| Crystal | Case | Theory | Remark | Result |
|---|---|---|---|---|
| initially bare MgO(100), then modified (O replaced by 2 F: 8.5 per nm²) | recoil ejection of MgF4 from the surface, kick along the outward normal to the group MgF4 as a whole with ligands that it shared with its neighbours, which has 1 Mg-O and 6 F-Mg bonds to the surface and whose Mg is outermost, 1.41 nm² cell at 0 K | RPBE on r2SCAN geometries | not checked against measurements; may be of another electronic state than r2SCAN's | energy cost of removing a neutral MgF4 group with both fragment and surface held rigid 15.92 eV |
| reaction Ru(CH2CHCH2)2(cod)* → Ru(CH2CHCH2)(cod)* + CH2CHCH2* on Ru(0001) precovered with 7.5 NH per nm² | 1.59 nm² cell, cod: 1,5-cyclooctadiene | RPBE//rev-vdW-DF2 | the layer has a lower arrangement that the search missed; the reactant is unbound in this method, so this means little | activation energy from the adsorbed reactant 1.70 eV |
| monoclinic gallium(III) oxide | carbon-on-oxygen substitution paired with a beryllium-on-gallium substitution, most stable geometry for each charge state | r2SCAN | not checked against measurements | relaxation volume for q = +1, E_F at the VBM 3.6 Å3; V_rel (q = +1, E_F = CBM) 10.8 Å3; biaxial strain coefficient of the formation energy ((001) plane, tensile strain positive) in charge state +1, Fermi energy at the valence-band maximum -23 meV/%; formation energy change per unit tensile strain under [100] uniaxial stress, q = +1, E_F at the valence band maximum 0 meV/% |
| polar orthorhombic (Pca21) HfO2 with Be on 3.12% of the cation sites and compensating vacancies on 1.56% of the O sites | (111) film at +2% biaxial strain, one quasi-random Hf31BeO63 cell, uniform polarization reversal through the tetragonal structure | r2SCAN+rVV10 | not checked against measurements; the tetragonal structure is distorted | energy barrier for polarization reversal 53.3 meV per formula unit; relative energy of the reversed state (initial state = 0, dopants not redistributed) 14.5 meV per formula unit; switched charge density along c divided by two (P_s) 43.9 μC cm⁻²; out-of-plane spontaneous polarization 25.1 μC cm⁻² |
| metathesis reaction GaF3 + SiH(CH3)3 → GaHF2 + SiF(CH3)3 in the gas phase | - | transition-state theory with Eckart tunneling on r2SCAN-D4//ωB97X-D3(BJ) | not checked against measurements; overstated, as the saddle lies below the reactants | log10 of the high-pressure-limit rate constant (cm³ molecule⁻¹ s⁻¹) at 100 °C -10.8; log10 of the high-pressure-limit rate constant (cm³ molecule⁻¹ s⁻¹) at 200 °C -11.5; log10 of the high-pressure-limit rate constant (cm³ molecule⁻¹ s⁻¹) at 300 °C -12.0; log10 of the high-pressure-limit rate constant (cm³ molecule⁻¹ s⁻¹) at 400 °C -12.3 |
| unsupported 6-cation-layer (001) slab cleaved from ferroelectric o-Hf0.5Zr0.5O2 (Pca21) | polar axis c, Hf and Zr in alternate planes, 1×2 cell, with 2 × (OH⁻ added on the positive face and H⁺ added on the negative face), doped with 1 Ta for Hf and 1 N for O per 53 Å² cell, dopants in the outermost cation layer at the polarization's positive face | r2SCAN on r2SCAN+rVV10 geometries | the same calculation in r2SCAN+rVV10 missed its lab check; includes a lasting rearrangement of the host | ΔE_seg from the slab center, negative if favorable -1.452 eV per Ta |
| cassiterite (stannic oxide) | chromium-on-tin substitution, charge -1, spin 3/2, about D2h symmetry, nucleus: Cr with 6 O at 2.02 to 2.03 Å, part of the defect and with the most spin | PBEsol on HSE06 geometries | not checked against measurements; not a gapped ground state in this method | ⁵³Cr quadrupolar coupling constant C_Q -8.23 MHz |
| reaction 2 MoCl4(g) + 8/3 (CH3)2NNH2(g) → Mo2N(s) + 8/3 CH3NCH2(g) + 5/6 N2(g) + 8 HCl(g) | - | r2SCAN+rVV10//rev-vdW-DF2 | this method missed its lab check, putting depositions too far uphill | reaction energy from total electronic energies 2.51 eV; reaction free energy at 200 °C with each gas at 1 bar -2.90 eV; reaction free energy at 300 °C with each gas at 1 bar -3.81 eV; reaction free energy at 400 °C with each gas at 1 bar -4.73 eV |
| the gas-phase reaction Co(Me-amd)3 + H2O → Co(OH)(Me-amd)2 + HMe-amd | Me-amd: N,N'-dimethylacetamidinato | PBE0-D3(BJ) | not checked against measurements | ΔS_rxn at 298 K and 1 bar 70 J/(mol K) |
| an extra Cl atom in amorphous Ru72B28 | in one cell, at the highest saddle of the easiest endless path, with nearby atoms Ru 2.16, Ru 2.16, Ru 2.19, Ru 2.67 Å away, without zero-point energy | r2SCAN | not checked against measurements; a most stable site has a host atom moved to another place, and a lower one may have been missed; one hop may have a higher saddle; for H in metallic glasses such barriers are mostly above the measured ones; a learned potential made the glass | E_a,diff 2.86 eV |
| 2×1-reconstructed (100) face of silicon with one hydrogen atom chemisorbed on every dimer atom | band of the C-C stretch of CH bonded to two C and Ru (mixed with the bend of CH bonded to two C and Ru; the higher in wavenumber of 2 such; 2 modes per cell) at the reacting site after the step Si-H* + RuCp2 → Si-Ru(C5H5)* + CpH, A_cell = 1.2 nm² | PBEsol | the product may have lower forms | mean bond distance of the stretching bonds 1.436 Å |
| amorphous Al2O3 on amorphous InGaZnO4 | In atom (bonded to 5 O at 2.15 to 2.32 Å and 1 N at 2.27 Å; bonded to the added N; 1.1 Å into the amorphous InGaZnO4 from the interface) at an O vacancy with added N (charge +1; 0.1 Å into the amorphous InGaZnO4 from the interface) in a stack | HSE06 | one small model of the interface; includes a wider rearrangement of the stack | indium partial atomic charge (IAO scheme, ground state) 1.20 e |